Formula, Symmetry, System, Method, Remark, Result
Ruddlesden-Popper Sr3Fe2O6, I4/mmm, "(101) surface, 11.2 Å film", DFT-r2SCAN, not the ground state, mean distance to the nearest neighbour 2.078 Å; distance between the film's outermost nuclei 11.02 Å; shortest distance between two atoms 1.838 Å
(10-10) LaY2In6 surface, P6/mmm, t_film = 14.7 Å, DFT-r2SCAN, -, mean distance to the nearest neighbour 3.055 Å; distance between the film's outermost nuclei 12.91 Å; shortest distance between two atoms 2.831 Å
Zr4NbPd3, -, "(110) film, thickness ≈ 7 Å, Ag substituted for the outermost Pd", DFT-PBEsol, -, mean distance to the nearest neighbour 2.809 Å; height between the outermost atoms 5.184 Å; distance from a replaced site to the nearest atom of the rest of the film 2.893 Å
(11-20) Pb3SnO6 surface, R-3, t_film = 11.9 Å, DFT-HSE06, -, mean distance to the nearest neighbour 2.093 Å; distance between the film's outermost nuclei 11.39 Å; shortest distance between two atoms 1.962 Å
(11-20) La2SbSe surface, R-3m, t_film = 8.9 Å, DFT-r2SCAN, -, mean distance to the nearest neighbour 3.043 Å; distance between the film's outermost nuclei 7.119 Å; shortest distance between two atoms 2.974 Å
(110) Au5Zn4Ge surface, P4/mmm, t_film = 6.8 Å, DFT-PBEsol, -, mean distance to the nearest neighbour 2.694 Å; distance between the film's outermost nuclei 4.843 Å; shortest distance between two atoms 2.611 Å
(11-20) Y2LuScO6 surface, P-6m2, t_film = 3.6 Å, DFT-HSE06, -, mean distance to the nearest neighbour 2.057 Å; distance between the film's outermost nuclei 2.240 Å; shortest distance between two atoms 1.917 Å
(001) MgAgBi surface, P4/nmm, t_film = 13.7 Å, DFT-r2SCAN, -, mean distance to the nearest neighbour 2.943 Å; distance between the film's outermost nuclei 11.03 Å; shortest distance between two atoms 2.887 Å
(100) Sr2Cu2ZnO2S2 surface, I4/mmm, t_film = 7.9 Å, DFT-HSE06, -, mean distance to the nearest neighbour 2.238 Å; distance between the film's outermost nuclei 6.906 Å; shortest distance between two atoms 1.999 Å
(110) BeCN2 surface, I-42d, t_film = 8.1 Å, DFT-HSE06, -, mean distance to the nearest neighbour 1.322 Å; distance between the film's outermost nuclei 6.623 Å; shortest distance between two atoms 1.175 Å
(100) BaYb2NiO5 surface, Immm, t_film = 7.4 Å, DFT-PBEsol, -, mean distance to the nearest neighbour 2.128 Å; distance between the film's outermost nuclei 6.122 Å; shortest distance between two atoms 1.866 Å
(100) Ti2Te3 surface, C2/m, t_film = 12.0 Å, DFT-r2SCAN, -, mean distance to the nearest neighbour 2.740 Å; distance between the film's outermost nuclei 9.977 Å; shortest distance between two atoms 2.640 Å
(11-20) wurtzite magnesium sulphide surface, -, t_film = 6.0 Å, DFT-HSE06, -, mean distance to the nearest neighbour 2.384 Å; distance between the film's outermost nuclei 4.182 Å; shortest distance between two atoms 2.358 Å
(001) NaCl-type uranium antimonide surface, -, t_film = 12.2 Å, DFT-PBEsol, -, mean distance to the nearest neighbour 3.025 Å; distance between the film's outermost nuclei 9.748 Å; shortest distance between two atoms 2.974 Å
HfTiZnGa, I-4m2, "(100) surface, 4.1 Å film", DFT-r2SCAN, -, mean distance to the nearest neighbour 2.704 Å; distance between the film's outermost nuclei 2.167 Å; shortest distance between two atoms 2.670 Å
(10-10) SrPdIn surface, P-62m, t_film = 19.6 Å, DFT-r2SCAN, -, mean distance to the nearest neighbour 2.946 Å; distance between the film's outermost nuclei 18.59 Å; shortest distance between two atoms 2.737 Å
RuIrCu, -, "(101) film, thickness ≈ 10 Å, Ni substituted for the outermost Cu", DFT-PBEsol, -, mean distance to the nearest neighbour 2.529 Å; height between the outermost atoms 9.264 Å; distance from a replaced site to the nearest atom of the rest of the film 2.430 Å
MgPd2Cu, -, "(110) film, thickness ≈ 11 Å, Au substituted for the outermost Cu", DFT-PBEsol, -, mean distance to the nearest neighbour 2.594 Å; height between the outermost atoms 9.106 Å; distance from a replaced site to the nearest atom of the rest of the film 2.684 Å
SrLaAgSe3, P21/m, "(100) surface, 15.3 Å film", DFT-HSE06, -, mean distance to the nearest neighbour 2.819 Å; distance between the film's outermost nuclei 14.65 Å; shortest distance between two atoms 2.646 Å
(100) BeCd3Te4 surface, I-42m, t_film = 9.4 Å, DFT-HSE06, -, mean distance to the nearest neighbour 2.555 Å; distance between the film's outermost nuclei 9.939 Å; shortest distance between two atoms 2.379 Å
(110) Mg2Y3Ag surface, P4/mmm, t_film = 5.2 Å, DFT-r2SCAN, -, mean distance to the nearest neighbour 3.065 Å; distance between the film's outermost nuclei 3.061 Å; shortest distance between two atoms 2.927 Å
(11-20) RbTlI2 surface, R3m, t_film = 7.4 Å, DFT-HSE06, -, mean distance to the nearest neighbour 3.440 Å; distance between the film's outermost nuclei 5.023 Å; shortest distance between two atoms 3.365 Å
(010) Sc3AsTe3 surface, P21/m, t_film = 9.9 Å, DFT-r2SCAN, -, mean distance to the nearest neighbour 2.739 Å; distance between the film's outermost nuclei 11.99 Å; shortest distance between two atoms 2.672 Å
(10-10) Y3Ag3Si2Ge surface, P-62m, t_film = 12.1 Å, DFT-r2SCAN, -, mean distance to the nearest neighbour 2.746 Å; distance between the film's outermost nuclei 11.02 Å; shortest distance between two atoms 2.646 Å